Simulation summary

Formula & Symmetry & Case & Theory & Remark & Result \\
\hline
(011) Mo2 Nb1 W3 surface & Imma & - & r²SCAN & - & surface energy 3.31 J/m² \\
Ba4 Te3 & R$\bar{3}$m & - & rev-vdW-DF2 & - & magnetic moment 0.00 μB per atom \\
Bi4 Nb10 O36 Tc1 Te1 & P1 & - & HSE & - & calculated band gap 2.74 eV \\
TiGeF6 & P-1 & - & r²SCAN & - & bulk modulus 11 GPa \\
As1 Bi1 Sb2 & R3m & - & r²SCAN+D4 & - & density 7.39 g/cm³; energy above competing phases 24 meV/atom; states at Fermi level 0.06 per eV per atom \\
N18 Rb5 Ti12 & P2/m & - & r²SCAN & - & volume 12.6 Å³ per atom \\
(0001) Au3 C4 Pt1 Ta2 Ti4 surface & R$\bar{3}$m & slab: large & the study of adsorption in BEEF-vdW (on RPBE's structures) & - & spread of the adsorption energy of H over BEEF-vdW's ensemble 0.11 eV; spread of the adsorption energy of OH over BEEF-vdW's ensemble 0.17 eV; spread of the adsorption energy of H less that of OH over BEEF-vdW's ensemble 0.19 eV \\
Hf3 In1 S6 & P$\bar{3}$1m & - & r²SCAN & - & density 5.28 g/cm³; energy above competing phases 33 meV/atom; cohesive energy 5.53 eV/atom; states at Fermi level 0.31 per eV per atom \\
Ge1 Hf3 Se7 & P$\bar{3}$ & - & r²SCAN & - & magnetic moment 0.00 μB per atom \\
B16 Hg2 V9 & P$\bar{3}$m1 & - & r²SCAN & - & volume 9.0 Å³ per atom \\
Ca1 La1 O4 Y1 & Pnma & - & r²SCAN & - & shear modulus 63 GPa; Young's modulus 161 GPa \\
Nd2 O7 Ti2 & Fd$\bar{3}$m & neutral point defect V$_{\mathrm{O}}$ & r²SCAN & 4f moments left out & change of the net moment by a vacancy 0.00 μB \\
C1 N4 Zr5 & I4/m & - & r²SCAN & - & density 7.10 g/cm³; energy above competing phases 3 meV/atom; cohesive energy 7.30 eV/atom; states at Fermi level 0.31 per eV per atom \\
(010) La2 O1 Sn1 surface & P2$_{1}$/c & - & r²SCAN & - & surface energy 0.73 J/m² \\
CsAlTe2 & C2/c & - & HSE & - & formation energy -0.99 eV per atom \\
As2 Mg1 O5 & P$\bar{1}$ & - & r²SCAN & - & density 3.31 g/cm³; energy above competing phases 24 meV/atom; cohesive energy 4.49 eV/atom \\